formula	symmetry	method	remark	change of the gap with temperature near 300 K at a fixed lattice, with r2SCAN's phonons [meV/K]
wurtzite BAs	P6_3mc, #186	r2SCAN	-	-0.197
monoclinic Sm2MgSiO6	P2_1/c, #14	r2SCAN	4f levels left out	-0.748